Simulation summary

Within PBEsol on rescaled r²SCAN geometries, the V_C–F complex in zirconium carbide (ZrC) (No. 225) (remark: not checked against measurements) is found to have a log₁₀(N_vac/N_host) for a trapped F fraction of 0.5 at T = 100 °C of -51.8, a log₁₀(N_vac/N_host) for a trapped F fraction of 0.5 at T = 400 °C of -28.3 and a log₁₀(N_vac/N_host) for a trapped F fraction of 0.5 at T = 800 °C of -17.4.